{"compound": "zinc telluride", "space_group": "#160", "measured": "ZnTe (cubic, F-43m): band gap 2.26 eV (300 K)", "method": "r2SCAN0", "calculated energy gap [eV]": 3.25}